{"compound": "4H-SiC", "space_group": "P63mc", "system": "O on C's site next to P on Si's site, 4H polytype, charge +1, on the Si site with 4 C at 1.88 to 1.89 Å and the C site with 4 Si at 1.88 to 1.90 Å, atom: O with 3 Si at 1.78 to 1.82 Å, part of the defect", "method": "HSE06 ΔSCF on r²SCAN geometries", "remark": "such values missed their lab check", "O 1s binding energy minus that of oxygen substituting for carbon in charge state +2 [eV]": -1.24}
{"compound": "amorphous indium gallium zinc oxide with an atomic ratio of In:Ga:Zn = 5:1:6", "system": "O atom (of a hydroxyl; neighbours Zn at 2.05 Å (which has 4 O), In at 2.37 Å (5 O), In at 2.41 Å (6 O); H at 0.970 Å; 0.97 Å from the defect) at interstitial H (charge -1; as a hydroxyl; nearest metals Zn at 2.4 Å, Zn at 2.5 Å, In at 2.6 Å, In at 2.6 Å and In at 3.1 Å)", "method": "LAK ΔSCF on r²SCAN geometries", "remark": "a learned potential made the glass; it may ionize in a larger cell; metals trap two of the electrons, and in HSE06 such forms are almost never as stable as charge +1; includes a lasting rearrangement of the glass; without the cell's charged background, about 0.2 eV higher per unit of positive charge", "O 1s binding energy relative to the average for oxygen in the defect-free film [eV]": 1.29}
{"compound": "amorphous indium gallium zinc oxide with an atomic ratio of In:Ga:Zn = 2:2:1", "system": "O atom (of a hydroxyl; neighbours In at 2.08 Å (which has 5 O), In at 2.13 Å (6 O); H at 0.991 Å; 0.99 Å from the defect) at interstitial H (charge -1; as a hydroxyl; nearest metals Ga at 2.4 Å, In at 2.6 Å, In at 2.6 Å, In at 2.6 Å and In at 2.9 Å)", "method": "LAK ΔSCF on r²SCAN geometries", "remark": "a learned potential made the glass; it may ionize in a larger cell; metals trap two of the electrons, and in HSE06 such forms are almost never as stable as charge +1; without the cell's charged background, about 0.2 eV higher per unit of positive charge", "O 1s binding energy relative to the average for oxygen in the defect-free film [eV]": 0.59}
{"compound": "melt-quenched amorphous InGaZnO₄ (quench rate 270 K/ps)", "system": "O atom (of a hydroxyl; neighbours Zn at 2.08 Å (which has 5 O), Zn at 2.11 Å (4 O), In at 2.19 Å (5 O); H at 0.975 Å; 0.98 Å from the defect) at interstitial H (charge +1; as a hydroxyl; nearest metals Zn at 2.5 Å, Zn at 2.5 Å, In at 2.7 Å, Ga at 3.0 Å and Ga at 3.0 Å)", "method": "HSE06 ΔSCF on r²SCAN geometries", "remark": "a learned potential made the glass; without the cell's charged background, about 0.2 eV higher per unit of positive charge", "O 1s binding energy relative to the average for oxygen in the defect-free film [eV]": 1.97}
{"compound": "bilayer of a-HfO₂ on top of a-SiO₂", "system": "O atom (bonded to 3 Hf at 2.02 to 2.40 Å; 3.8 Å from the defect's centre; 4.3 Å into the amorphous HfO2 from the interface) at a regular Hf atom (as a self-trapping site) (charge -1; spin moment 1 μB; 2.0 Å into the amorphous HfO2 from the interface) in a stack", "method": "PBEsol ΔSCF on HSE06 geometries", "remark": "atoms' shifts narrowly missed their lab check; one small model of the interface; the mean of any spin-split line; includes a wider rearrangement of the stack", "defect-induced shift in the O 1s binding energy of the same atom [eV]": -0.20}
{"compound": "SiO₂/strained-Si₀.₅Ge₀.₅(001) (in-plane lattice constant of Si)", "system": "O atom (bonded to 2 Si at 1.57 to 1.75 Å with an angle of 136°; 2.3 Å from the defect's centre; 3.1 Å into the amorphous SiO2 from the interface) at interstitial H (charge -1; 4.5 Å into the amorphous SiO2 from the interface) in a stack", "method": "PBEsol ΔSCF on HSE06 geometries", "remark": "atoms' shifts narrowly missed their lab check; one small model of the interface; the alloy is an ordered stand-in", "defect-induced shift in the O 1s binding energy of the same atom [eV]": -2.53, "O 1s initial-state shift referenced to the same atom without the defect [eV]": -2.22, "screening part of the defect-induced O 1s core-level shift (same atom, with vs. without the defect) [eV]": -0.31}
{"compound": "amorphous Al2O3 on amorphous InGaZnO4", "system": "O atom (bonded to 3 Al at 1.80 to 1.91 Å; 1.9 Å from the defect's centre; 5.2 Å into the amorphous Al2O3 from the interface) at an O vacancy with added 2 F (charge 0; 5.6 Å into the amorphous Al2O3 from the interface) in a stack", "method": "PBEsol ΔSCF on HSE06 geometries", "remark": "atoms' shifts narrowly missed their lab check; one small model of the interface; the band offset between the layers probably has the wrong sign", "EB − ⟨EB⟩ for O 1s (average taken inside the amorphous InGaZnO₄ without the defect) [eV]": 1.12, "initial-state term of the O 1s XPS chemical shift, measured from the mean peak position within the amorphous InGaZnO₄ layer of the model without the defect [eV]": -0.25, "final-state shift ΔEFS(O 1s) vs. the mean line inside a-InGaZnO₄ without the defect [eV]": 1.37}
{"compound": "adsorbate-free Ir(111)", "system": "O atom (in C4MoO4; bonded to C; O-C 1.17 Å; one of 2 alike) of reacted Mo(CO)6 (split into C4MoO4 (on Ir) and 2 × CO (on Ir)), coverage = 0.98/nm2", "method": "PBEsol ΔSCF on r²SCAN+rVV10 geometries", "remark": "not checked against measurements; other products may be lower", "core-level shift (CLS) of O 1s, after addition of the surface's pre-adsorption work function, with respect to O bound to C in the free hexacarbonylmolybdenum(0) molecule [eV]": -3.21}
{"compound": "a-Al₂O₃-coated SnO(001)", "system": "O atom (bonded to 3 Al at 1.84 to 1.88 Å; 6.1 Å into the amorphous Al2O3 from the interface) in a stack", "method": "HSE06 ΔSCF on HSE06+D3(BJ) geometries", "remark": "atoms' shifts narrowly missed their lab check; one small model of the interface; includes this model's interface dipole", "ΔBE(O 1s) vs. the SnO interior mean [eV]": 1.06}
{"compound": "pristine α-Al₂O₃(0001)", "system": "O atom (in C2H3O2; bonded to C; accepting an H bond from O) of reacted acetic acid (split into C2H3O2 (on Al) and H (on O)), coverage = 0.73/nm2", "method": "r²SCAN ΔSCF on r²SCAN+rVV10 geometries", "remark": "not checked against measurements; other products may be lower", "O 1s CLS vs. C-bonded O in gas-phase AcOH [eV]": -1.09, "initial-state term of ΔEB(O 1s) relative to O attached to C in AcOH gas [eV]": 0.23, "final-state component ΔE_final of the O 1s shift from O bonded to C in AcOH gas [eV]": -1.32}
{"compound": "wurtzite ZnO", "space_group": "P63mc", "system": "Na on Zn's site next to a vacancy of O, charge +1, atom: O with 3 Zn at 1.91 to 1.92 Å and 1 Na at 2.16 Å, 2.2 Å from the defect", "method": "r²SCAN ΔSCF", "remark": "such values missed their lab check", "O 1s binding energy shift with respect to the pristine bulk [eV]": -0.39, "initial-state contribution to the O 1s core-level shift relative to the perfect crystal [eV]": -0.52, "core-hole screening component of the oxygen 1s XPS chemical shift vs. the defect-free crystal [eV]": 0.13}
{"compound": "adsorbate-free Rh(111)", "system": "O atom (bonded to C and Si, and to Rh of the surface) of intact adsorbed SiMe3(OMe), coverage = 1.01/nm2", "method": "RPBE ΔSCF on r²SCAN+rVV10 geometries", "remark": "not checked against measurements", "core-level O 1s binding-energy shift (relative to O bonded to C and Si in gaseous SiMe3(OMe), after adding the adsorbate-free surface's work function) [eV]": -0.33}
{"compound": "Cu2O", "space_group": "Pn-3m", "system": "interstitial H next to interstitial H, charge 0, atom: O with 1 H at 0.98 Å and 2 Cu at 1.81 to 1.90 Å, 1.0 Å from the defect", "method": "PBEsol ΔSCF on r²SCAN geometries", "remark": "such values missed their lab check", "O 1s binding energy shift with respect to the pristine bulk [eV]": 0.19}
{"compound": "amorphous indium gallium zinc oxide with an atomic ratio of In:Ga:Zn = 1:1:4", "system": "O atom (neighbours In at 2.15 Å (which has 6 O), In at 2.19 Å (6 O), In at 2.36 Å (6 O), Zn at 2.39 Å (5 O)), defect-free quenched configuration #4", "method": "LAK ΔSCF on r²SCAN geometries", "remark": "not checked against measurements; a learned potential made the glass", "O 1s binding energy relative to the average for oxygen in the defect-free film [eV]": -0.17}
{"compound": "amorphous indium gallium zinc oxide with an atomic ratio of In:Ga:Zn = 1:1:2", "system": "O atom (neighbours Zn at 1.83 Å (which has 4 O), Zn at 1.91 Å (4 O), Zn at 1.92 Å (4 O)), defect-free quenched configuration #1", "method": "r²SCAN ΔSCF", "remark": "not checked against measurements; a learned potential made the glass", "O 1s binding energy relative to the average for oxygen in the defect-free film [eV]": -0.71}
{"compound": "quartz (SiO₂)", "space_group": "P3₂21", "system": "Vac_O-Ge_Si associate, charge +2, atom: O with 3 Si at 1.77 to 1.82 Å, 1.8 Å from the defect", "method": "PBEsol ΔSCF on r²SCAN geometries", "remark": "such values missed their lab check; an unsure alignment", "O 1s binding energy shift with respect to the pristine bulk [eV]": 3.41}
{"compound": "amorphous indium gallium zinc oxide with an atomic ratio of In:Ga:Zn = 1:3:2", "system": "O atom (neighbours Ga at 1.84 Å (which has 4 O), Zn at 1.88 Å (4 O), Ga at 1.91 Å (5 O); 3.22 Å from the defect) at interstitial H (charge -1; as H on metal; nearest metals Zn at 1.9 Å, In at 1.9 Å, Ga at 2.6 Å, In at 2.8 Å and Zn at 2.8 Å)", "method": "r²SCAN ΔSCF", "remark": "not checked against measurements; a learned potential made the glass; usually not the lowest form at this charge; includes a lasting rearrangement of the glass; without the cell's charged background, about 0.2 eV higher per unit of positive charge", "O 1s binding energy relative to the average for oxygen in the defect-free film [eV]": 0.26}
{"compound": "bilayer of a-Al₂O₃ on top of a-InGa₃Zn₂O₈", "system": "O atom (bonded to 1 H at 0.99 Å, 1 Ga at 1.96 Å and 1 Zn at 2.21 Å; bonded to the added H; 4.0 Å into the amorphous InGa3Zn2O8 from the interface) at W on Ga's site with added H (charge +3; spin moment 1 μB; 2.7 Å into the amorphous InGa3Zn2O8 from the interface) in a stack", "method": "PBEsol ΔSCF on HSE06 geometries", "remark": "atoms' shifts narrowly missed their lab check; one small model of the interface; the mean of any spin-split line; includes a wider rearrangement of the stack; a lower structure may be missing", "defect-induced shift in the O 1s binding energy of the same atom [eV]": 1.95}
{"compound": "amorphous In-Ga-Zn oxide (In:Ga:Zn = 3:2:1)", "system": "O atom (neighbours Ga at 1.87 Å (which has 3 O), In at 2.06 Å (6 O), In at 2.11 Å (6 O); 3.18 Å from the defect) at an O vacancy holding one H (charge -1; as H on metal; the missing O was bonded to 3 In and 1 Ga; nearest metals Ga at 1.6 Å, In at 1.7 Å, In at 2.3 Å, In at 2.5 Å and Ga at 3.7 Å)", "method": "LAK ΔSCF on r²SCAN geometries", "remark": "not checked against measurements; a learned potential made the glass; it may ionize in a larger cell; metals trap two of the electrons, and in HSE06 such forms are almost never as stable as charge +1; without the cell's charged background, about 0.2 eV higher per unit of positive charge", "O 1s binding energy relative to the average for oxygen in the defect-free film [eV]": -0.79}
{"compound": "amorphous In-Ga-Zn oxide (In:Ga:Zn = 2:3:1)", "system": "O atom (of a hydroxyl; neighbours Zn at 2.02 Å (which has 5 O), In at 2.29 Å (5 O), In at 2.34 Å (4 O); H at 0.985 Å; 0.99 Å from the defect) at interstitial H (charge -1; as a hydroxyl; nearest metals Zn at 2.4 Å, In at 2.5 Å, In at 2.5 Å, In at 2.6 Å and In at 2.9 Å)", "method": "LAK ΔSCF on r²SCAN geometries", "remark": "a learned potential made the glass; metals trap two of the electrons, and in HSE06 such forms are almost never as stable as charge +1; includes a lasting rearrangement of the glass; without the cell's charged background, about 0.2 eV higher per unit of positive charge", "O 1s binding energy relative to the average for oxygen in the defect-free film [eV]": 0.44}
{"compound": "interface model of orthorhombic Hf₀.₅Zr₀.₅O₂(100) on a-SiO₂", "system": "O atom (bonded to 1 H at 0.96 Å, 1 Si at 1.67 Å and 1 Zr at 2.32 Å; bonded to the added H; 0.9 Å into the amorphous SiO2 from the interface) at interstitial H (charge +1; 1.4 Å into the amorphous SiO2 from the interface) in a stack", "method": "HSE06 ΔSCF", "remark": "atoms' shifts narrowly missed their lab check; one small model of the interface; the alloy is an ordered stand-in; includes this model's interface dipole", "core-level O 1s binding-energy shift (relative to the mean line inside the orthorhombic Hf0.5Zr0.5O2 without the defect) [eV]": 2.97}
{"compound": "ZrO₂/SiO₂ on a (001)-oriented silicon substrate", "system": "O atom (bonded to 2 Si at 1.61 to 1.63 Å with an angle of 147°; 2.6 Å into the amorphous SiO2 from the Si/SiO2 interface at the channel's lower face) in a stack", "method": "PBEsol ΔSCF on HSE06 geometries", "remark": "atoms' shifts narrowly missed their lab check; one small model of the interface", "ΔBE(O 1s) vs. the interior mean of the a-SiO₂ on the channel's top surface [eV]": -0.02, "O 1s ΔBE (initial-state part, ref. mean BE inside a-SiO₂ on the top side of the channel) [eV]": 0.02, "final-state (FS) part of the oxygen 1s photoemission shift, measured from the average line inside the amorphous SiO₂ atop the channel [eV]": -0.04}
{"compound": "adsorbate-free Cu(111)", "system": "O atom (bonded to C and Si, and to Cu of the surface; one of 2 alike) of intact adsorbed Si(nPr)(OMe)3, coverage = 0.67/nm2", "method": "r²SCAN ΔSCF on r²SCAN+rVV10 geometries", "remark": "not checked against measurements", "core-level O 1s binding-energy shift (relative to O bonded to C and Si in gaseous Si(nPr)(OMe)3, after adding the adsorbate-free surface's work function) [eV]": -0.12, "initial-state part of the O 1s shift (relative to O bonded to C and Si in gaseous Si(nPr)(OMe)3, after adding the adsorbate-free surface's work function) [eV]": 2.17, "final-state (screening) part of the O 1s shift (relative to O bonded to C and Si in gaseous Si(nPr)(OMe)3, after adding the adsorbate-free surface's work function) [eV]": -2.29}
{"compound": "m-HfO₂", "system": "Vac_O-S_O associate, charge +2, on the O site with 3 Hf at 2.04 to 2.14 Å, atom: O with 4 Hf at 2.12 to 2.33 Å, 2.3 Å from the defect", "method": "PBEsol ΔSCF on r²SCAN geometries", "remark": "such values missed their lab check", "O 1s core-level shift relative to the same site in the perfect crystal [eV]": 0.76, "O 1s core-level binding energy shift relative to the average over O sites in the perfect crystal [eV]": 0.99}
{"compound": "Si(001) channel with La-doped HfO₂/SiO₂ as gate dielectric", "system": "O atom (bonded to 2 Hf at 2.00 to 2.07 Å and 1 La at 2.46 Å; 0.2 Å into the amorphous HfO2 from the SiO2/HfO2 interface nearest the channel's lower face) in a stack", "method": "HSE06 ΔSCF", "remark": "atoms' shifts narrowly missed their lab check; one small model of the interface; includes this model's interface dipole", "ΔBE(O 1s) vs. the interior mean of the a-SiO₂ on the channel's top surface [eV]": -2.27}
{"compound": "HfZrO₄", "space_group": "Pc", "system": "Hᵢ-Vac_Hf associate, polar orthorhombic phase, Hf and Zr in alternate (001) planes, charge -1, atom: O with 1 H at 0.98 Å and 2 Zr at 2.09 to 2.17 Å, 1.0 Å from the defect", "method": "PBEsol ΔSCF on r²SCAN geometries", "remark": "such values missed their lab check", "O 1s core-level shift relative to the same site in the perfect crystal [eV]": 1.09, "O 1s core-level binding energy shift relative to the average over O sites in the perfect crystal [eV]": 0.87}
{"compound": "a-In-Ga-O (cation ratio In:Ga = 1:1)", "system": "O atom (of a hydroxyl; neighbours In at 2.13 Å (which has 6 O), In at 2.13 Å (5 O); H at 0.982 Å; 0.98 Å from the defect) at interstitial H (charge +1; as a hydroxyl; nearest metals Ga at 2.4 Å, In at 2.7 Å, In at 2.8 Å, Ga at 3.1 Å and Ga at 3.3 Å)", "method": "HSE06 ΔSCF on r²SCAN geometries", "remark": "a learned potential made the glass; without the cell's charged background, about 0.2 eV higher per unit of positive charge", "O 1s binding energy relative to the average for oxygen in the defect-free film [eV]": 1.03}
{"compound": "sandwich of non-crystalline Al₂O₃ between molybdenum (110) slabs enriched in oxygen by 6.2 atoms per nm²", "system": "O atom (bonded to 2 Al at 1.69 to 1.72 Å with an angle of 141°; 2.5 Å from the defect's centre; 2.6 Å into the amorphous Al2O3 from the electrode's outer plane) at a Mo vacancy (0.3 Å outside the electrode's outer plane) in a stack", "method": "PBEsol ΔSCF on r²SCAN geometries", "remark": "atoms' shifts narrowly missed their lab check; one small model of the interface; the stack has a lower, rebuilt form", "defect-induced shift in the O 1s binding energy of the same atom [eV]": -0.74, "O 1s initial-state shift referenced to the same atom without the defect [eV]": -1.17, "screening part of the defect-induced O 1s core-level shift (same atom, with vs. without the defect) [eV]": 0.43}
{"compound": "bare Si(100), with buckled dimers (p(2×2))", "system": "O atom (in OH; bonded to H, and to Si of the surface) of reacted acetylacetone (enol) (split into C5H7O (on Si) and OH (on Si)), coverage 0.85 per nm²", "method": "r²SCAN ΔSCF on r²SCAN+rVV10 geometries", "remark": "not checked against measurements; other products may be lower", "core-level O 1s binding-energy shift (relative to O bonded to H and C in gaseous Hacac) [eV]": -1.60, "initial-state part of the O 1s shift (relative to O bonded to H and C in gaseous Hacac) [eV]": 0.19, "final-state (screening) part of the O 1s shift (relative to O bonded to H and C in gaseous Hacac) [eV]": -1.79}
{"compound": "SiO2 on Si(110)", "system": "O atom (bonded to 1 H at 0.97 Å and 2 Si at 1.74 to 1.87 Å; bonded to the added H; 1.0 Å into the amorphous SiO2 from the interface) at interstitial H (charge +1; 1.2 Å into the amorphous SiO2 from the interface) in a stack", "method": "r²SCAN ΔSCF on HSE06 geometries", "remark": "atoms' shifts narrowly missed their lab check; one small model of the interface", "defect-induced shift in the O 1s binding energy of the same atom [eV]": 3.36}
{"compound": "In₂O₃ in the amorphous state", "system": "O atom (neighbours In at 2.14 Å (which has 5 O), In at 2.16 Å (5 O), In at 2.18 Å (6 O), In at 2.24 Å (5 O)), defect-free quenched configuration #1", "method": "LAK ΔSCF on r²SCAN geometries", "remark": "not checked against measurements; a learned potential made the glass", "O 1s binding energy relative to the average for oxygen in the defect-free film [eV]": 0.35}
{"compound": "pristine NiAl (110) facet", "system": "O atom (bonded to H and C, and to Al of the surface) of intact adsorbed HCOOH, coverage = 1.08/nm2", "method": "r²SCAN ΔSCF on r²SCAN+rVV10 geometries", "remark": "not checked against measurements", "oxygen 1s binding energy plus the work function of the adsorbate-free surface, relative to the 1s binding energy of oxygen bonded to hydrogen and carbon in HCOOH vapor [eV]": -3.20, "initial-state part of the O 1s shift (relative to O bonded to H and C in gaseous HCOOH, after adding the adsorbate-free surface's work function) [eV]": 0.32, "final-state (screening) part of the O 1s shift (relative to O bonded to H and C in gaseous HCOOH, after adding the adsorbate-free surface's work function) [eV]": -3.52}